Calculated properties

RbSnAlF6 (P1), cell parameters taken from CsSnAlF6 / r²SCAN (remark: doubtful; without LO-TO splitting) / top optical phonon: 634 cm⁻¹
CuPt4 (I4/m), -0.8% (001) biaxial strain / MEAM (force field) (remark: without LO-TO splitting) / top optical phonon: 175 cm⁻¹